According to vdW-DF2, the (100) facet of IrCu₈ (I4/mmm, tetragonal) (7.6 Å slab) has a near-Fermi-level density of states (DOS, window half-width ≈ 0.2 eV) of 0.469 states/eV per atom.
According to optB88-vdW, a Ca-on-La substitution in SrLaCu₂Sb₂ (P3̄m1, trigonal) (substituted fraction x = 1/4) has a near-Fermi-level density of states (DOS, window half-width ≈ 0.4 eV) of 0.395 states/eV per atom.
At the DFT-PBEsol level, a Nb-on-Ta substitution in TaW₂Mo (P4/mmm, tetragonal) (substituted fraction x = 1/8) shows a substitution energy E_sub of 0.15 eV.
According to DFT-r2SCAN, a neutral Pd-on-Hf antisite defect (site 1 of 3) in Hf₅Co₄Pd (P4/mmm, tetragonal) (relative to the pure elements, supercell of 40 atoms) has a ΔEf of 1.19 eV.
According to DFT (LDA), C15 NbCr₂ has a near-Fermi-level density of states (DOS, window half-width ≈ 0.4 eV) of 1.150 states/eV per atom.
At the SCAN+rVV10 level, TiRhAs (F4̄3m, cubic) shows an electron effective mass of 0.62 m0.
According to HSE12s, a Zn-on-Pt substitution in Sr₅Pt₂Sn (Fmmm, orthorhombic) (substituted fraction x = 1/8) has a near-Fermi-level density of states (DOS, window half-width ≈ 0.4 eV) of 0.523 states/eV per atom.
According to DFT-PBEsol, a neutral missing Ge atom (4-fold site) in Ca₂CuZn₄Ge₃ (P4̄m2, tetragonal) (relative to the pure elements, supercell of 30 atoms) has a ΔEf of 1.31 eV.
At the DFT-r2SCAN level, a neutral C vacancy in YC3O6H3 (R3m) (26-atom cell) shows a calculated E_gap (HOMO-LUMO) of 1.514 eV.
At the DFT-r2SCAN level, a neutral missing Ba atom in Ba₂LaNbO₆ (P2₁/c, monoclinic) (supercell of 40 atoms) (remark: doubtful) shows a net spin magnetic moment per cell of 2 μB.
At the DFT-r2SCAN level, the (010) facet of Ti₆WAl₅ (Cmmm, orthorhombic) (18.5 Å slab) shows a surface formation energy of 1.86 J/m2.
At the DFT-r2SCAN level, HfZr3Ti4As4 (Amm2) shows a mass density of 7.426 g/cc, an average nearest-neighbor distance ⟨dNN⟩ of 2.707 Å, an a-axis lattice constant of 5.334 Å, a lattice constant b of 5.334 Å, a c-axis lattice parameter of 14.83 Å and an avg. distance from Zr to its 5 NNs of 2.781 Å.
At the DFT (LDA) level, a Ge-on-Te substitution in CdI2-type TiTe₂ (substituted fraction x = 1/18) (remark: doubtful: it includes the strain energy of another functional's geometry) shows a substitution energy E_sub of 1.83 eV.
According to DFT-PBEsol, the (010) facet of TlMnCl₃ (Pnma, orthorhombic) (3.8 Å slab) has a surface formation energy of 0.12 J/m2.
At the DFT-r2SCAN level, an Y-on-Ca substitution in CaTi₂O₄ (Cmcm, orthorhombic) (substituted fraction x = 1/6) shows a substitution energy E_sub of -0.01 eV.
According to DFT-HSE06, the (110) facet of Rh₅Zn₄Si (P4/mmm, tetragonal) (8.3 Å slab) (remark: doubtful: it includes the strain energy of another functional's geometry) has a surface formation energy of 1.80 J/m2.
According to HSEsol, the (112̄0) facet of Li₂TeF₆ (P3̄1m, trigonal) (10.1 Å slab) (remark: doubtful: it includes the strain energy of another functional's geometry) has a surface formation energy of 0.11 J/m2.
At the DFT-r2SCAN level, a Mn-on-Mo substitution in MAX-phase Mo₂GaC (substituted fraction x = 1/16) shows a near-Fermi-level density of states (DOS, window half-width ≈ 0.4 eV) of 0.531 states/eV per atom, a spin polarization near the Fermi level of -3.65 %, a net spin magnetic moment per cell of 3.174 μB and a maximum local spin moment of 3.141 μB.
At the r2SCAN+SOC level, the neutral Xe interstitial in Y₆RhIn₂ (P6̄2m, hexagonal) (supercell of 27 atoms) shows a near-Fermi-level density of states (DOS, window half-width ≈ 0.4 eV) of 0.974 states/eV per atom.
According to DFT-r2SCAN, Pb₆SSe₂Te₃ (P3m1, trigonal) has an a-axis lattice constant of 4.470 Å and a c-axis lattice parameter of 21.89 Å.
According to rVV10, GaBNP (C2/m) has a volume per atom of 14.4 Å3/atom.
According to DFT-r2SCAN, the (112̄0) facet of VSnO₂ (R3̄m, rhombohedral) (4.6 Å slab) has a near-Fermi-level density of states (DOS, window half-width ≈ 0.2 eV) of 0.399 states/eV per atom, a spin polarization near the Fermi level of 71.69 % and a maximum local spin moment of 1.671 μB.
According to DFT-r2SCAN, Zr₄NiGa (P4/mcc, tetragonal) has a mass density of 7.031 g/cc, an average nearest-neighbor distance ⟨dNN⟩ of 2.729 Å, an a-axis lattice constant of 6.617 Å, a c-axis lattice parameter of 5.322 Å and an avg. distance from Ga to its 10 NNs of 2.836 Å.
At the DFT-r2SCAN level, the (010) surface of La4Bi2AsN2 (C2/m) (6.2 Å film) shows a work function Φ of 2.66 eV.
According to PET-MAD-S 1.6 (machine-learned potential), CaMg₂Rh (Pnma, orthorhombic) has a formation energy per atom of -0.40 eV atom⁻¹.
At the r2SCAN+rVV10 level, a Se-on-Te substitution (site 3 of 3) in GeBi₄STe₆ (P3̄m1, trigonal) (substituted fraction x = 1/18) shows a substitution energy E_sub of -0.22 eV.
At the DFT-HSE06 level, the (100) facet of Ta₂W₃Si₁₀ (C2/m, monoclinic) (12.5 Å slab) shows a work function Φ of 4.63 eV.
According to DFT-HSE06, the (100) facet of Pd₈CuIn₂ (C2/m, monoclinic) (20.0 Å slab) (remark: doubtful: it includes the strain energy of another functional's geometry) has a surface formation energy of 1.38 J/m2.
At the r2SCAN+SOC level, As substituting for P in FeCoPd2P2 (P-4m2) (1 in 8) shows a near-Fermi-level density of states (DOS, window half-width ≈ 0.4 eV) of 0.571 states/eV per atom.
According to DFT (LDA), a sheet of RuSe₂ (C2/m, monoclinic) (1-layer-thick film) has an E_vac − E_VBM of 5.00 eV.
According to optB88-vdW, a Pt-on-Pd substitution (site 3 of 3) in Pd₅Sn (C2/m, monoclinic) (substituted fraction x = 1/30) (remark: doubtful: it includes the strain energy of another functional's geometry) has a substitution energy E_sub of 0.16 eV.
At the B3PW91 level, a S-on-Br substitution in CsGeBiBr₆ (P312, trigonal) (substituted fraction x = 1/18) shows a calculated largest energy gap near the Fermi level of 2.025 eV, a calculated E_gap (HOMO-LUMO) of 1.487 eV, a net spin magnetic moment per cell of 1 μB and a maximum local spin moment of 0.265 μB.